First-principles data

Task: estimate the DFT-r2SCAN result for SrSi<sub>2</sub>O<sub>5</sub> (#31).
Answer: net spin moment 0.0 Bohr magnetons per atom

Q: What does DFT-r2SCAN give for Ho3Ni3C2 (Imm2)?
A: The volume is 16 Å³/atom.

Task: estimate the DFT-r2SCAN result for CsPd<sub>3</sub>Hg<sub>5</sub> (#191).
Answer: formation energy per atom -0.3 eV per atom

Task: estimate the r²SCAN result for Ge with 25% Si, doped with 10^20.37 cm⁻³ In, grown at 425 °C.
Answer: log10 hole carrier concentration (cm-3) 20.37 and E<sub>A</sub> − E<sub>V</sub> 0.0328 eV

Task: estimate the HSE06+D3 result for CsLiO (#129).
Answer: calculated minimum direct energy gap 4.15 eV, crystallographic density D<sub>x</sub> 5.26 g/cm^3 and energy relative to competing phases 24 meV/atom

Q: What does DFT-r2SCAN give for Cu<sub>6</sub>ZnGa (#225)?
A: The net spin moment is 0.0 Bohr magnetons per atom.

Q: What does GW (G0W0@r²SCAN) give for SrNdGaO<sub>4</sub> (#107) (remark: 4f levels left out)?
A: The calculated E<sub>gap</sub> is 5.7 eV.

Task: estimate the DFT-r2SCAN result for Pb<sub>3</sub>ZnTi<sub>3</sub>Ge<sub>2</sub>O<sub>14</sub> (#150).
Answer: calculated E<sub>gap</sub> 3.0 eV

Task: estimate the DFT-r2SCAN result for LaPd<sub>3</sub>Al<sub>2</sub> (#191).
Answer: formation energy per atom -0.9 eV per atom

Q: What does DFT-PBE give for Pt<sub>2</sub>Be (#140)?
A: The energy relative to competing phases is 90 meV/atom.

Task: estimate the DFT (LDA) result for Hf<sub>2</sub>Ti<sub>2</sub>NbSn<sub>3</sub> (#12).
Answer: volume 19 Å³/atom

Task: estimate the HSE (33% exact exchange) defect and phase energies with PBEsol corrections in mass action result for InAs–GaAs alloy (47% GaAs) doped with Zn to 10^19.3 cm⁻³, grown at 600 °C, anion share 0.9 and a hydrogen partial pressure of 10^−1 bar, with a post-growth anneal at 400 °C.
Answer: log₁₀ of the solute saturation concentration in cm⁻³ 18.88 and supersaturation Δμ 0.150 eV